Ir<sub>5</sub>Rh<sub>4</sub>Fe<sub>4</sub> [#87]
functional: r2SCAN
V/N: 14 Å3/atom